Computed values

Within HISS, As≡Ge3 in place of •Ge≡Ge3 near the (001) Ge/GeO2 interface (1.4 Å into the Ge from interface 2) (remark: one site in one model; shallow levels aren't counted) is found to have a stable charge across the gap of Ge of 0.00 e.